crystal	symmetry	case	theory	max. long-lived d moment (PM state) [Bohr magnetons]	max. instantaneous d moment [Bohr magnetons]
VCrPt6	P4/mmm	-1.5% biaxial strain in the (001) plane	PBEsol+DMFT	3.849	4.016